C2 In1 Te1 Ti4 (P-6m2)
functional: r2SCAN meta-GGA
elastic modulus c11: 281 GPa
elastic modulus c12: 76.1 GPa
elastic modulus c13: 68.5 GPa
elastic modulus c33: 262 GPa
elastic modulus c44: 95.8 GPa

RuB (I41md)
functional: r2SCAN meta-GGA
elastic modulus c11: 596 GPa
elastic modulus c12: 211 GPa
elastic modulus c13: 186 GPa
elastic modulus c33: 521 GPa
elastic modulus c44: 109 GPa
elastic modulus c66: 168 GPa

P4 Pd4 Ti2 Zr1 (Pm)
functional: r2SCAN meta-GGA
elastic modulus c44: 75.0 GPa
elastic modulus c55: 64.9 GPa
elastic modulus c66: 83.7 GPa
elastic modulus c15: 4.3 GPa
elastic modulus c25: -6.1 GPa
elastic modulus c35: 7.7 GPa

kingstonite (Rh3S4)
functional: r2SCAN meta-GGA
elastic modulus c11: 286 GPa
elastic modulus c12: 81.7 GPa
elastic modulus c13: 104 GPa
elastic modulus c22: 279 GPa
elastic modulus c23: 111 GPa
elastic modulus c33: 273 GPa

Mn2 O7 Sc2 (Fd-3m)
functional: r2SCAN+U
elastic modulus c11: 424 GPa
elastic modulus c12: 126 GPa
elastic modulus c44: 123 GPa

silver hexachlororhenate(IV) (Ag2ReCl6) (R-3)
functional: r2SCAN+rVV10
elastic modulus c11: 41.6 GPa
elastic modulus c12: 28.0 GPa
elastic modulus c13: 20.0 GPa
elastic modulus c33: 37.7 GPa
elastic modulus c44: 9.7 GPa
elastic modulus c14: 0.8 GPa

B2 La1 Rh1 Ru2 (Cmmm)
functional: r2SCAN meta-GGA
elastic modulus c44: 71.5 GPa
elastic modulus c55: 108 GPa
elastic modulus c66: 122 GPa

Ca13 Mg2 (P-1)
functional: r2SCAN meta-GGA
elastic modulus c45: 1.3 GPa
elastic modulus c46: 2.7 GPa
elastic modulus c56: -0.8 GPa

As2 Ni1 Tm2 (P6_3/mmc)
functional: r2SCAN meta-GGA
elastic modulus c11: 189 GPa
elastic modulus c12: 89.2 GPa
elastic modulus c13: 69.1 GPa
elastic modulus c33: 145 GPa
elastic modulus c44: 66.0 GPa

F7 Ge1 In1 (P2_1)
functional: r2SCAN meta-GGA
elastic modulus c11: 88.5 GPa
elastic modulus c12: 38.5 GPa
elastic modulus c13: 28.0 GPa
elastic modulus c22: 102 GPa
elastic modulus c23: 27.5 GPa
elastic modulus c33: 119 GPa

C14H24Cl2N4O10 (P-1)
functional: r2SCAN+rVV10
elastic modulus c24: -2.5 GPa
elastic modulus c25: 0.4 GPa
elastic modulus c26: 4.6 GPa
elastic modulus c34: 2.9 GPa
elastic modulus c35: 0.8 GPa
elastic modulus c36: -2.7 GPa

Ag4 Ga1 Zn4 (I4/mmm)
functional: r2SCAN meta-GGA
elastic modulus c11: 131 GPa
elastic modulus c12: 68.8 GPa
elastic modulus c13: 92.2 GPa
elastic modulus c33: 104 GPa
elastic modulus c44: 43.9 GPa
elastic modulus c66: 22.1 GPa

ordered ZrSe0.5S1.5 (C2/m)
functional: r2SCAN+rVV10
elastic modulus c46: -23.3 GPa

O9 Ta3 Y1 (P1)
functional: r2SCAN meta-GGA
elastic modulus c24: 7.0 GPa
elastic modulus c25: -4.0 GPa
elastic modulus c26: -15.5 GPa
elastic modulus c34: 14.7 GPa
elastic modulus c35: -9.9 GPa
elastic modulus c36: 14.1 GPa

In4 Ni1 Sr1 (Cmcm)
functional: r2SCAN meta-GGA
elastic modulus c44: 29.6 GPa
elastic modulus c55: 43.0 GPa
elastic modulus c66: 33.7 GPa

Ca2LaMg9 (R-3m)
functional: r2SCAN meta-GGA
elastic modulus c11: 63.5 GPa
elastic modulus c12: 23.0 GPa
elastic modulus c13: 18.2 GPa
elastic modulus c33: 71.7 GPa
elastic modulus c44: 24.5 GPa
elastic modulus c14: 4.1 GPa